{"formula": "tetragonal Hf4TiN4(001) surface", "sg": "#87", "case": "film 6.8 angstroms in thickness", "xc": "WC", "workfunction [eV]": 2.41}
{"formula": "tetragonal V3Si2(100) surface", "sg": "#127", "case": "film 6.3 angstroms in thickness", "xc": "MS1", "workfunction [eV]": 4.40}
{"formula": "TiIr", "case": "(010) surface slab, thickness ≈ 8 Å, indexed as {110} in the underlying tetragonal cell, Co substituted for the outermost Ir", "xc": "HSE06", "remark": "doubtful", "workfunction [eV]": 4.13}
{"formula": "tetragonal ScV2Ga4(101) surface", "sg": "#139", "case": "film 12.0 angstroms in thickness", "xc": "WC", "workfunction [eV]": 4.68}
{"formula": "tetragonal Y2SiS(110) surface", "sg": "#141", "case": "film 9.9 angstroms in thickness", "xc": "r2SCAN", "workfunction [eV]": 3.72}
{"formula": "hexagonal LaPdPb(10-10) surface", "sg": "#189", "case": "film 20.1 angstroms in thickness", "xc": "PBEsol", "workfunction [eV]": 2.96}
{"formula": "hexagonal BaPtBi(11-20) surface", "sg": "#194", "case": "film 7.0 angstroms in thickness", "xc": "PBEsol", "workfunction [eV]": 3.52}
{"formula": "VMoO5", "sg": "Cm", "case": "(010) surface, 9.3 Å film", "xc": "PBEsol", "workfunction [eV]": 5.07}
{"formula": "monoclinic Sc2Hf2N3(001) surface", "sg": "#12", "case": "film 10.8 angstroms in thickness", "xc": "LDA", "workfunction [eV]": 2.40}
{"formula": "SrZnGa2", "sg": "Cmcm", "case": "(110) surface, 8.5 Å film", "xc": "BEEF-vdW", "workfunction [eV]": 2.65}
{"formula": "tetragonal MoNiCu2(110) surface", "sg": "#99", "case": "film 7.3 angstroms in thickness", "xc": "HSE06", "workfunction [eV]": 4.18}
{"formula": "Sr2PdAg", "sg": "P21/m", "case": "(010) surface, 9.2 Å film", "xc": "HSE06", "workfunction [eV]": 2.61}
{"formula": "ZrNbSe4", "case": "substitutional Sb on the Zr site in a sheet, 1-in-6 replacement", "xc": "r2SCAN", "workfunction [eV]": 5.37}
{"formula": "hexagonal Ir3Rh(0001) surface", "sg": "#194", "case": "film 11.0 angstroms in thickness", "xc": "BLYP", "workfunction [eV]": 5.20}
{"formula": "Pt2Cu", "case": "(0001) film, about 13 Å thick, with Ni for the outermost Pt", "xc": "HSE12s", "remark": "doubtful", "workfunction [eV]": 4.13}
{"formula": "hexagonal Sc2TiB6(10-10) surface", "sg": "#191", "case": "film 4.6 angstroms in thickness", "xc": "r2SCAN", "workfunction [eV]": 4.02}